{"formula": "corundum (aluminium oxide)", "case": "C_Al–Zn_Al complex, charge +1, spin 1/2, about C1 symmetry, nucleus: Zn with 5 O at 1.93 to 2.14 Å, part of the defect, 1.94 Å from the atom with the most spin", "xc": "HSE06", "remark": "the isotropic part lacks core polarization", "isotropic part of the zinc-67 hyperfine coupling [MHz]": -17.9, "b(⁶⁷Zn) (hyperfine convention A∥ = a + 2b) [MHz]": 3.12}
{"formula": "monoclinic IGZO (InGaZnO4)", "sg": "P2/m", "case": "Li_Zn–Zn_Ga complex, Ga and Zn ordered in rows, charge +1, spin 3/2, about C1 symmetry, nucleus: Zn with 4 O at 1.94 to 1.98 Å, 6.26 Å from the atom with the most spin", "xc": "PBEsol on HSE06 geometries", "remark": "the isotropic part lacks core polarization", "isotropic part of the zinc-67 hyperfine coupling [MHz]": -5.62, "b(⁶⁷Zn) (hyperfine convention A∥ = a + 2b) [MHz]": 1.81}